| Compound | Space group | System | Method | Result | observed |
|---|---|---|---|---|---|
| HfTiN2 | Pmmn, no. 59 | - | PET-OMat-S (machine-learned potential) | arithmetic mean of the Voigt and Reuss shear moduli 142.6 GPa; isotropic Young's modulus in the Voigt–Reuss–Hill (VRH) scheme 359.6 GPa; polycrystalline Poisson's ratio ν (Hill average) 0.261; longitudinal sound velocity v_l (polycrystalline) 6.701 km s⁻¹; transverse sound velocity v_t of the polycrystalline aggregate 3.811 km s⁻¹; Debye temperature Θ_D from the average sound velocity 571.4 K | - |
| Zn2HgSe3 | I212121, no. 24 | - | MACE-MPA-0 (machine-learned potential) | volume per atom 23.3 Å³ per atom | - |
| SrYZn4 | Immm, no. 71 | - | PBEsol | density of electronic states g(E) within roughly 0.2 eV on either side of the Fermi level 0.741 states/eV per atom; arithmetic mean of the Voigt and Reuss shear moduli 27.31 GPa; isotropic Young's modulus in the Voigt–Reuss–Hill (VRH) scheme 70.47 GPa; polycrystalline Poisson's ratio ν (Hill average) 0.290; longitudinal sound velocity v_l (polycrystalline) 4.037 km s⁻¹; transverse sound velocity v_t of the polycrystalline aggregate 2.195 km s⁻¹ | - |
| BeZnS2 | Pmc21, no. 26 | - | PET-OMAD-S+D3(BJ) (machine-learned potential) | heat of formation -1.01 eV atom⁻¹ | - |
| InAl3PSb3 | R3m | -3% uniaxial strain along [11-20] | optPBE-vdW | ΔE vs. the undeformed cell 6.635 meV per atom; uniaxial stress σ (positive in tension) -2.432 GPa | - |
| TaRuC | P-62m, no. 189 | - | MS0 | volume per atom 11.6 Å³ per atom | - |
| In2Al2P3Sb | Pmm2, no. 25 | - | PBEsol | arithmetic mean of the Voigt and Reuss shear moduli 33.01 GPa; isotropic Young's modulus in the Voigt–Reuss–Hill (VRH) scheme 85.17 GPa; polycrystalline Poisson's ratio ν (Hill average) 0.290; empirically estimated Vickers hardness 4.985 GPa; longitudinal sound velocity v_l (polycrystalline) 5.172 km s⁻¹ | - |
| NaLiS | F-43m, no. 216 | - | HSE06 | volumetric mass density 1.756 g/cm3; ⟨d_NN⟩ 2.670 Å; lattice parameter along the a axis 6.167 Å; average nearest-neighbor distance at the 4-coordinate Li site 2.670 Å | - |
| Nb2PdSi2 | Immm, no. 71 | +1.5% uniaxial strain along [100], other dimensions held | HSE12s | density of electronic states g(E) within roughly 0.2 eV on either side of the Fermi level 0.222 states/eV per atom; ΔE vs. the undeformed cell 3.556 meV per atom; uniaxial stress σ (positive in tension) 4.981 GPa | - |
| AsNS2F6 | C2/m | at 1.5 GPa | HSE06+D3(BJ) | volume per atom 14.8 Å³ per atom | - |
| ZrAlB4 | Pmmm, no. 47 | 1 + 1 superlattice | optB86b-vdW | volume per atom 9.4 Å³ per atom | - |
| Ag2CuRu | I-4m2 | - | r2SCAN | total magnetic moment per atom 0.48 Bohr magnetons per atom | - |
| Hg3ZnSeTe3 | Pmm2, no. 25 | +2.4% biaxial strain in the (001) plane, other dimensions held | r2SCAN | ΔE vs. the undeformed cell 10.32 meV per atom; average in-plane normal stress (+ tensile, − compressive) 2.023 GPa | - |
| CuHg2GaSe3S | P1, no. 1 | - | HSE06 | theoretical band-gap energy 0.60 eV | - |
| Sc2SbTe | R-3m, no. 166 | - | HISS | theoretical band-gap energy 0.00 eV | - |
| carbon | Fd-3m, no. 227 | -1.2% uniaxial strain along [111] | r2SCAN | lattice parameter along the a axis 3.547 Å; volumetric mass density 3.574 g/cm3; ⟨d_NN⟩ 1.524 Å; minimum first-shell coordination distance d_min of C 1.524 Å; longest C bond length in the first coordination shell 1.540 Å; strain averaged over the two transverse directions 0.058 % | unstrained C (diamond, Fd-3m): a = 3.57 Å (natural diamond), density = 3.5 g/cm³ (CVD) |